Calculated properties

Calculations on CrMo2Se4S2 in Pc with r²SCAN+rVV10 yield a mean on-site force constant Φ_ii of Cr of 217 N/m, a mean on-site force constant Φ_ii of Mo of 363 N/m, a mean on-site force constant Φ_ii of Se of 195 N/m and a mean on-site force constant Φ_ii of S of 137 N/m.

With r²SCAN and HSE06, we obtain for Gd₃NiAlS₇ in P6₃ an optical dielectric constant of 6.43, an ionic part of the relative permittivity of 8.56, a refractive index of 2.54, a birefringence Δn of 0.025, a below-bandgap Fresnel reflectance of 0.189 and an electronic polarizability α_e of 38.3 Å³ per formula unit.

Calculations on HfTaN in P4/nmm with PBEsol with spin–orbit coupling yield a ħω_p of 5.0 eV, an rms Fermi velocity of 0.53 ×10⁶ m/s, a spin-summed Fermi-level DOS of 0.47 per eV per atom, an EPC constant λ of 0.51, an electron–phonon transport coupling constant λ_tr of 0.61 and a phonon energy at which the cumulative transport electron-phonon coupling reaches half its total of 17 meV.

Calculations on UVSe₃ in Pnma (temp. 600 K) with r²SCAN yield a median mean free path (MFP) of heat-conducting phonons of 8.1 nm, a thermal-conductivity-weighted median phonon group velocity of 1.7 km/s and a median lifetime of the phonons responsible for heat conduction of 4.4 ps.

With HSE06, we obtain for Gd2Ni2O5 in P4/mmm an optical dielectric constant of 5.55, a refractive index of 2.36, a birefringence Δn of 0.104, a below-bandgap Fresnel reflectance of 0.163 and an electronic polarizability α_e of 14.9 Å³ per formula unit.

With r²SCAN, we obtain for zincblende CdS a hole Fröhlich coupling constant of 1.2 and a dimensionless Fröhlich coupling strength for conduction electrons of 0.55.

With r²SCAN with spin–orbit coupling, we obtain for holes in ZnTaO₃ in P1̄ a Seebeck coefficient α for a doping density of 1e+18/cm³ at 300 K of 585 μV/K, a Seebeck coefficient α for a doping density of 1e+19/cm³ at 300 K of 387 μV/K, a Seebeck coefficient α for a doping density of 1e+20/cm³ at 300 K of 194 μV/K and a Seebeck coefficient α for a doping density of 1e+21/cm³ at 300 K of 50 μV/K.

With r²SCAN, we obtain for Fe₂Se₃ in C2/m (temp. 300 K) an a-axis lattice thermal conductivity of a single 100 nm grain of 0.69 W/m-K, a b-axis lattice thermal conductivity of a single 100 nm grain of 1.1 W/m-K and a grain-interior phonon thermal conductivity parallel to c at 100 nm grain size of 0.76 W/m-K.